Computed values

Crystal, Space group, Case, Method, Result
TaPt, P4/nmm, -1.5% biaxial strain in the (100) plane, PBEsol+SOC, density of states within about 0.2 eV of the Fermi energy 0.486 states/eV per atom; mean magnitude of the group velocity on the Fermi surface 5.342 10⁵ m/s
BaSc2Y, #123, -, r2SCAN+SOC, density of states within about 0.2 eV of the Fermi energy 1.960 states/eV per atom; mean magnitude of the group velocity on the Fermi surface 1.827 10⁵ m/s
Co2Al3, #139, -, AM05+SOC, density of states within about 0.2 eV of the Fermi energy 0.518 states/eV per atom; maximum spin magnetic moment on a single atom 0.500 μ_B; largest absolute orbital contribution to an atom's magnetic moment 0.024 μ_B
Hf3ZrB2S2, P3m1, -, DFT (r2SCAN), density of states within about 0.2 eV of the Fermi energy 0.363 states/eV per atom
Ti4C, #141, at the lattice parameters of V4C, vdW-DF3-opt2, density of states within about 0.2 eV of the Fermi energy 0.951 states/eV per atom
ScPd4InGa2, #123, -, DFT (LDA), density of states within about 0.2 eV of the Fermi energy 0.460 states/eV per atom
Ge6SiC, P3m1, "+1.5% biaxial strain in the (0001) plane, other dimensions held", DFT (LDA), density of states within about 0.2 eV of the Fermi energy 0.090 states/eV per atom
ScTiAl6, #123, -, DFT (r2SCAN), density of states within about 0.2 eV of the Fermi energy 0.342 states/eV per atom